Task: estimate the r2SCAN result for rhombohedral Ga2Cr3O12 [R-3].
Answer: mean atomic volume 14 Å^3/atom

Task: estimate the r2SCAN+U result for orthorhombic LaCu2O4 [Ima2].
Answer: mean atomic volume 13 Å^3/atom